Computed values

When orthorhombic tin(II) bromide iodide (Pnma, orthorhombic) is calculated with optB86b-vdW, the enthalpy of formation is -0.66 eV/atom.
When cubic GaNb6Te (Pm-3, cubic) is calculated with r²SCAN, the volume per atom is 17.8 Å3/atom.
We ran r²SCAN on Li5ReO6 (C2/m) and found that its theoretical minimum direct band gap is 2.74 eV.
We ran HSE on tetragonal Sn2RaP2 (I4_1/amd, tetragonal) and found that its theoretical minimum direct band gap is 1.22 eV.
We ran r2SCAN, for the best-conducting or the mean polarisation on BaRhPd (Imma) and found that its energy ħω_pl of the lowest plasma resonance (highest-conductivity or mean polarisation) is 8.81 eV.
When K2YScO4 (C2/m) is calculated with r2SCAN, of the electrons alone, at long wavelengths, the refractive index n is 1.865 and the linear birefringence is 0.153.
When orthorhombic GaInS2 (Pmn2_1, orthorhombic) is calculated with r²SCAN, the volume per atom is 23.2 Å3/atom.
When Aurivillius-phase barium bismuth niobate is calculated with HSE, the theoretical minimum direct band gap is 3.22 eV.